Simulation summary

According to PBEsol+DMFT, a (001) slab of CrHf2N3 (space group #71) (4.6-Å-thick slab) has a largest screened d-shell local moment in the paramagnetic phase of 2.854 μB and a max. d-shell μ_inst of 3.143 μB.

At the SevenNet-0 (machine-learned potential) level, BiIn2Se3S (space group #12) (remark: doubtful: the cell and its end members may not have kept one structure) shows an In2BiS4–In2BiSe4 mixing energy (Imma endmembers as reference) of 3.568 meV per atom.

According to GGA-PBEsol, a Li substitutional on Cu in chalcopyrite AlCuTe2 (1 out of 8) has a theoretical widest band gap in the vicinity of the Fermi level of 1.225 eV and a theoretical energy separation between the highest filled and lowest empty states of 1.225 eV. When undoped AlCuTe2 (chalcopyrite, I-42d) is measured, the band gap is 2.06 eV (300 K).

According to PET-OMat-S (machine-learned potential), ZnNiRh4 (space group #12) has a volume per atom of 13.5 Å3/atom.

According to HSE, the (110) surface of TiNb2Cu (space group P4mm) (9.2 Å film) (remark: doubtful: it includes the strain energy of another functional's geometry) has a surface energy γ of 2.13 J m-2.

At the GGA-PBEsol level, Ga2Cu6CdMg3 (space group #156) shows a formation energy per atom of -0.21 eV atom⁻¹.

At the r²SCAN level, Nb2ZrN (space group #129) shows a cell parameter a of 3.313 angstrom, a unit-cell parameter c of 11.21 angstrom, a D_calc of 7.857 g/cm³, a mean nearest-neighbor separation of 2.321 angstrom and a shortest interatomic contact of 2.133 angstrom.

According to r²SCAN+D4, a two-dimensional crystal of Ga3InSe3S (space group #6) (1-layer slab) (remark: doubtful: it includes the strain energy of another functional's geometry) has a formation energy per atom of -0.64 eV atom⁻¹.

According to r²SCAN+rVV10+SOC, a (010) slab of TaSrF7 (space group #11) (14.4-Å-thick slab) has a surface energy γ of 0.43 J m-2.

At the optPBE-vdW level, a (001) slab of MnCu4Se4 (space group #121) (11.1-Å-thick slab) shows a net spin moment of 0.33 Bohr magnetons per atom.

At the HISS level, Lu4Sc2IrO12 (space group P1) shows a highest spin moment of any atom of 1.563 μB and a Sc6IrO12–Lu6IrO12 mixing energy (R-3 endmembers as reference) of 6.060 meV per atom.

At the PET-OMat-S (machine-learned potential) level, a Mn substitutional on Ni in Zn3Ni2Ge (space group #227) (1 out of 8) shows a substitution energy of 0.75 eV.